compound & symmetry & theory & ratio of absorption cross-section to particle volume for a small sphere suspended in water at wavelengths of 400 to 700 nm [μm²/μm³] & ratio of absorption cross-section to particle volume for a small sphere suspended in water at wavelengths of 700 to 1350 nm [μm²/μm³] \\
\hline
ScNiPdZn & #216 & r2SCAN & 24 & 6.3 \\
CaRuIrSi$_{2}$ & #119 & r2SCAN & 18 & 6.7 \\
La$_{3}$CuAg$_{2}$In$_{3}$ & #189 & r2SCAN & 19 & 4.9 \\
Ti$_{4}$Nb$_{5}$In$_{2}$ & #12 & r2SCAN & 13 & 4.0 \\
Ca2Pt6SiB & R-3m & r2SCAN & 17 & 5.0 \\
Rh6Al5Si & Immm & r2SCAN & 18 & 7.1 \\
Ba$_{2}$RhPtIn$_{6}$ & #71 & r2SCAN & 16 & 4.0 \\
SrY$_{2}$In$_{3}$ & #123 & r2SCAN & 17 & 5.0 \\
cubic Laves phase HfFe$_{2}$ & - & r2SCAN & 13 & 3.6 \\
TaRhB2 & Pnma & r2SCAN & 13 & 4.3 \\
Ca2In6Sn & P-3m1 & r2SCAN & 12 & 2.9 \\
MgZrPt$_{2}$Bi$_{2}$ & #122 & r2SCAN & 9.2 & 3.0 \\
ScCuZn & P-62m & r2SCAN & 21 & 6.7 \\
MoRh$_{6}$Zn & #123 & r2SCAN & 6.5 & 2.4 \\
VMnFe$_{4}$Si$_{2}$ & #166 & r2SCAN & 6.3 & 2.2 \\
Sr$_{2}$Au$_{5}$Zn$_{2}$ & #123 & r2SCAN & 22 & 4.0 \\